DFT results

r2SCAN+D3(BJ) run on Sn₂SSe₃ [Pc, no. 7], 2D sheet, 2 layers finished: mean distance to the closest neighbouring atom = 2.644 angstrom, thickness between the outermost atoms = 9.369 angstrom, average spacing between adjacent layers = 6.185 angstrom
r²SCAN run on TaVP₂ [C2, no. 5], Fe_{V} center (site 2 of 2), 16.7% Fe finished: calculated HOMO-LUMO gap = 0.000 eV
GGA-PBE run on SnGe₂O₆ [C2, no. 5] finished: electron effective mass = 0.42 mₑ
r²SCAN run on HfWN2 [P-6m2] finished: DOS within ~0.4 eV of EF = 0.142 states/eV per atom
GGA-PBEsol run on C15 HfW2 [Fd-3m], neutral O interstitial, 24-atom cell, Hf-rich finished: E_form = -2.21 eV
PET-OMAD-S (machine-learned potential) run on SrCuSb [P6₃/mmc, no. 194], (112̄0)-oriented surface, 6.7 Å film finished: γ_surf = 0.88 J/m^2
GGA-PBE run on Ga₂AlSb₃ [P3m1, no. 156], (112̄0)-oriented surface, 4.4 Å film finished: E_vac − E_VBM = 4.92 eV
optB86b-vdW run on Pd4SeS7 [R3] finished: DOS within ~0.4 eV of EF = 0.569 states/eV per atom
RPBE run on KAgAlF₅ [Pmmm, no. 47] (remark: doubtful) finished: hole eff. mass (directional harmonic avg.) = 5.385 mₑ
HSE06@PBE run on distrontium silicide [Pnma, no. 62], (010)-oriented surface, 10.2 Å film finished: E_vac − E_VBM = 2.78 eV
GGA-PBE run on MnFeGe₂ [P2₁, no. 4], (001)-oriented surface, 4.7 Å film finished: WF = 4.48 eV
MACE-MPA-0+D3(BJ) (machine-learned potential) run on hexagonal lutetium sesquioxide finished: ΔEf = -3.88 eV/atom [measured: Lu2O3 (Ia-3): formation enthalpy -1878.2 kJ/mol (298.15 K)]
r²SCAN run on Zr₈C₃N₅ [P1, no. 1], C_{N}× center (site 5 of 5), 32-atom cell finished: DOS within ~0.4 eV of EF = 0.247 states/eV per atom
PBE+D3(BJ) run on InGaS₂ [P3̄m1, no. 164], 2D sheet, 2 layers finished: electron affinity (EA) = 4.34 eV
GGA-PBEsol run on MnPd2 [Pnma], Ti substituting for Mn, 1 in 8 finished: DOS within ~0.4 eV of EF = 0.530 states/eV per atom, spin polarization near the Fermi level = -2.30 %, total spin magnetic moment of the cell = 4.214 Bohr magnetons, maximum local spin moment = 3.775 Bohr magnetons
PET-OMat-S (machine-learned potential) run on CuAl₃ [C2/m, no. 12], Ga_{Al} center (next to 8 Al and 4 Cu), 1 in 27 finished: ΔE_sub = 0.09 eV